First-principles data

Task: estimate the DFT-HSE06 result for Cu4PtO5 (P2/m).
Answer: calculated least direct gap 2.12 eV and calculated band gap with spin-orbit coupling 2.00 eV

Q: What does DFT-r2SCAN give for LaCu3 (Pmmn)?
A: The states at the Fermi level per eV per atom of its element (La 5d) is 1.28, the states at the Fermi level per eV per atom of its element (La 4f) is 0.086 and the states at the Fermi level per eV per atom of its element (Cu 3d) is 0.10.